We ran PBEsol+DMFT on ZrNb2MoB4 (R-3m) and found that its theoretical energy gap is 0.00 eV.